Computed values

SnPbGe2 [Pmc21], -1.6% biaxial strain in the (001) plane; PET-OMAD-S (machine-learned potential) (remark: without LO-TO splitting); highest zone-center phonon: 220 cm⁻¹
Zr2Co3Al [R-3m]; PET-OMat-S (machine-learned potential); shear modulus (Hill average): 75.70 GPa; Young's modulus (Hill average): 196.1 GPa; elastic constant C11: 293.0 GPa; elastic constant C12: 74.18 GPa; elastic constant C13: 105.8 GPa; elastic constant C33: 281.4 GPa
tetragonal Ag₃LiY₂Ba₂ [I4mm]; DFT (LDA); calculated band gap: 0.00 eV
monoclinic Bi₂SSeTe [P2₁/m]; PET-OMat-S+D3(BJ) (machine-learned potential); formation energy: -0.36 eV per atom
tetragonal Pd₄GeSi [P4mm]; r2SCAN+rVV10; density of states within about 0.2 eV of the Fermi level: 0.155 states/eV per atom
hexagonal BeRbSb [P-6m2], cell parameters taken from KBeSb; HSEsol; calculated band gap: 1.35 eV
Co4Rh [I4/m]; DFT-PBEsol; magnetic moment: 1.51 μB per atom
triclinic ZnMg₃Cd₂Se₆ [P1]; hybrid DFT (HSE06); electron effective mass: 0.17 electron masses